optB88-vdW//rev-vdW-DF2 gives the dissociation of adsorbed H2 into 2 adsorbed H on Si-terminated NiSi2(111) precovered with Ni at 13.0 atoms/nm² (1.15 nm² cell) (remark: the same calculation in rev-vdW-DF2 missed its lab check on clean surfaces' barriers) a forward activation barrier from the adsorbed reactant of 0.50 eV, a reverse activation barrier from the separately adsorbed products of 0.13 eV and a transition-state energy referenced to the vapor-phase reactant of 0.08 eV.
RPBE//r2SCAN+rVV10 predicts that the reaction TiCl3* → TiCl2* + Cl* (further dissociation; following TiCl4 → TiCl3* + Cl*; the grafted Ti is bonded to four Ta of the surface) on bare Ta(110) (1.23 nm² cell) (remark: not checked against measurements; its electronic state is in doubt) has a ΔE‡ (largest minimum-to-saddle-point energy rise) of 0.31 eV, an Ea,rev of -0.04 eV and an effective energy barrier (largest climb from any state to any later state on the path) of 0.35 eV.
r2SCAN meta-GGA predicts that Hf0.5Zr0.5O2 in the tetragonal P42/nmc structure with Ba replacing 6.25% of the cations, charge-balanced by vacancies on 3.12% of the O sites (clamped to the polar phase's (111) plane at 0% biaxial strain, in its own lowest orientation, one quasi-random Hf15Zr15Ba2O62 cell) (remark: the same calculation in r2SCAN+rVV10 missed its lab check; the tetragonal cell is distorted, and is tetragonal only on average) has a mean static relative permittivity at constant strain of 30.2, a strain-clamped static relative permittivity normal to the film, c axis at about 55° to the normal of 29.4, a lowest principal low-frequency permittivity at constant strain, electronic plus ionic of 24.2, a second-largest principal static permittivity at constant strain of 30.5 and a highest principal static k value at fixed strain of 35.8.
DD-PBE0 on HSE06 geometries predicts that a Mo substitutional on Ga (Mo_Ga) in β-Ga2O3 (charge 0, spin 3/2, on the Ga site with 6 O at a mean 2.00 Å, about Cs symmetry, nucleus: Ga with 4 O at 1.83 to 1.87 Å, 3.43 Å from the atom with the most spin, mean of 2 alike) has a ⁶⁹Ga quadrupole coupling constant of 15.1 MHz and a Voronoi spin population of the atom of 0.003 electrons.
PBEsol ΔSCF on r2SCAN+rVV10 geometries predicts that a C atom (bonded to 3 H and Al) of intact adsorbed AlMe2(OiPr) on clean (010)-oriented NiSi surface (Pnma convention, b shorter than a and c) (coverage 0.44 per nm²) (remark: its lab check passed, but had no case like this; the thin slab distorts; the surface is metastable, as it has a lower form; at best metastable, as a reacted form is lower) has a C 1s core-level binding energy relative to EF (calibrated against one experimental peak) of 283.52 eV.
r2SCAN meta-GGA gives a Ga atom (bonded to 4 O at 1.82 to 1.91 Å) (the higher in coupling of 2 such) in amorphous In-Ga-O with In:Ga = 1:2 (defect-free, quenched sample 3) (remark: such values missed their lab check; a learned potential made the glass; the sign means little, as η is near 1) a ⁷¹Ga quadrupole coupling C_Q (eQV_zz/h) of 17.5 MHz and an electric field gradient asymmetry parameter of 0.93.
HSE06 on r2SCAN geometries predicts that a Ga atom (bonded to 4 O; 2.40 Å from the defect) at interstitial H (charge +1; as a hydroxyl; nearest metals Ga at 2.4 Å, Zn at 2.6 Å, Zn at 2.9 Å, Ga at 3.2 Å and Zn at 3.2 Å) in amorphous Ga-Zn-O with Ga:Zn = 1:1 (remark: such values missed their lab check; a learned potential made the glass; includes a lasting rearrangement of the glass) has a ⁷¹Ga quadrupole coupling C_Q (eQV_zz/h) of -16.8 MHz.
optB86b-vdW on r2SCAN geometries predicts that dissolved Os in NbC in Fm-3m (rich limits set by the pure elements or spontaneous vacancies, ignoring other compounds) (remark: the same calculation in r2SCAN missed its lab check; this route is in doubt) has a Nb-rich equilibrium activation enthalpy of diffusion via V_Nb, with its most stable site as the zero of energy of 7.65 eV, an equilibrium Ea for C-vacancy-assisted diffusion from the ground-state site, Nb-rich of 5.69 eV, an equilibrium Ea for Nb-vacancy-assisted diffusion from the ground-state site, C-rich of 7.52 eV and a C-rich equilibrium activation enthalpy of diffusion via V_C, with its most stable site as the zero of energy of 6.06 eV.
rev-vdW-DF2 predicts that Ru(CO)4 adsorbed on CsCl-type RuSi(110), Ru/Si termination, Cl precoverage 5.1 nm⁻² (0.97 nm² cell) (remark: this method missed its lab check on clean surfaces; the layer rearranges into a higher form than its reference, and a lower one may exist) has an adsorption energy ΔE_ads (exothermic negative) of -3.10 eV.
HISS predicts that a Mg substitutional on Sn (Mg_Sn) in rutile SnO2 in #136 (net spin 2 μB at charge 0 and 1 μB at charge -1) has a configuration coordinate displacement ΔQ for the 0/-1 transition of 3.24 amu^½ Å and a largest single-atom relaxation between charge states 0 and -1 of 0.19 angstrom.
B3LYP-D4/C-PCM gives the intermediate in the aqueous cleavage of the Si-N bond of Si(OH)3-NH2 (a cluster model of silicon nitride) by HF2⁻ (6 further explicit waters, etchant at 1 mol/L, associative path; at this point: adduct) a d(Si–N) for the bond to the leaving group of 1.962 angstrom, a new-bond length d(Si–F) of 1.725 angstrom and an angle between the newly formed bond and the leaving-group bond of 177 degrees.
harmonic transition-state theory on rev-vdW-DF2 gives the reaction Si2Cl6* → SiCl2SiCl3* + Cl* on Si-terminated NbSi2(10-12) precovered with 13.7 F per nm² (1.53 nm² cell) (remark: this method missed its lab check on clean surfaces' barriers; the surface itself rearranges; may include a further rebuilding of the surface; may be too fast, as any rise to the separated fragments isn't counted) a log10 of the forward rate constant in s⁻¹ at 200 °C of -10.6, a log10 of the forward rate constant in s⁻¹ at 300 °C of -6.6, a log10 of the forward rate constant in s⁻¹ at 400 °C of -3.9 and a log10(sr) at 300 °C, with sr the reactive sticking coefficient without blocking by the layer of -19.5.
HISS gives interstitial H near the interfaces of ZrO2 over SiO2 on Si(001) (0.4 Å into the amorphous ZrO2 from interface 2, the first interface of SiO2 with ZrO2, bonded to 1 O at charge +1, bonded to 2 Zr at charge -1, Fermi level at the VBM of Si, against H2 molecules) (remark: one site in one model; includes a wider rearrangement of the stack; not checked against measurements) a formation energy of the defect with charge q = +1 of -0.77 eV.
HSE06 (partly with r2SCAN force constants) + T-matrix and Boltzmann transport predicts that a Pt substitutional on Zn (Pt_Zn) in B4 ZnO (charge -1, 1 unpaired electron, Pt relaxed off the site, no free-carrier scattering, 1e20 defects/cm³, averaged over directions) (remark: the same calculation in r2SCAN missed its lab check on dopants that give free carriers; the defect's scattering is probably a little low; leaves out scattering by the defect's spin or reorientation) has a κph at room temperature for a 20 nm phonon-boundary scattering length of 8.18 W/m·K, a κph at room temperature for a 100 nm phonon-boundary scattering length of 12.8 W/m·K and a κph at room temperature for a 1000 nm phonon-boundary scattering length of 17.2 W/m·K.
HSE06 hybrid DFT predicts that Ta on Hf's site next to interstitial N in monoclinic HfO2 in P21/c (charge +1, spin 1/2, about C1 symmetry, nucleus: Ta with 7 O at 2.00 to 2.27 Å and 1 N at 2.10 Å, part of the defect, 2.1 Å from the atom with the most spin) (remark: transition-metal guests' couplings missed their lab check; this charge is never the stable one; the PAW potential made test molecules' isotropic parts too large; the isotropic part lacks core polarization; in a test radical the isotropic part was over 25% off the all-electron value) has a smallest-magnitude principal value of the ¹⁸¹Ta hyperfine coupling tensor of -31.5 MHz, a principal ¹⁸¹Ta HFCC (second largest in magnitude) of -35.0 MHz and a principal ¹⁸¹Ta hyperfine coupling constant (largest in magnitude) of -38.4 MHz.
RPBE ΔSCF on r2SCAN+rVV10 geometries predicts that a surface Ir atom (bonded to 9 Ir, and to Ti and I of the adsorbate; 0.1 Å above the adsorbate-free surface's top heavy atom; one of 3 alike) beside intact adsorbed TiI4 on bare Ir(111) (coverage 0.98 per nm²) (remark: its lab check passed, but had no case like this; partly dissociated, with a bond stretched by over 18%; at best metastable, as a reacted form is lower) has an Ir 4f7/2 core-level binding energy relative to EF (calibrated against one experimental peak) of 60.49 eV and an Ir 4f7/2 binding energy shift relative to the substrate peak of -0.32 eV.